First-principles data

## LaIr2In5 (Immm)
r²SCAN results
electrons per atom (filled shells, In 5s): 1.0
band centre from the Fermi level (filled shells, In 5s): -5.98 eV
electrons per atom (filled shells, In 5p): 2.0
band centre from the Fermi level (filled shells, In 5p): -3.49 eV

## Na2NpTeO7 (Ama2)
r²SCAN results
electrons per atom (filled shells, Te 5p): 1.2
band centre from the valence band top (filled shells, Te 5p): -5.81 eV
electrons per atom (filled shells, O 2p): 4.8
band centre from the valence band top (filled shells, O 2p): -2.80 eV

## C16H11ClO2 (P-1)
r²SCAN+rVV10 results
electrons per atom (filled shells, Cl 3p): 5.1
band centre from the valence band top (filled shells, Cl 3p): -3.23 eV

## CaCrGe2O6 (P21/c)
r²SCAN+U results
electrons per atom (filled shells, Cr 3d): 4.4
band centre from the valence band top (filled shells, Cr 3d): -1.85 eV
electrons per atom (filled shells, Ge 4s): 0.6
band centre from the valence band top (filled shells, Ge 4s): -10.11 eV
electrons per atom (filled shells, Ge 4p): 1.0
band centre from the valence band top (filled shells, Ge 4p): -7.10 eV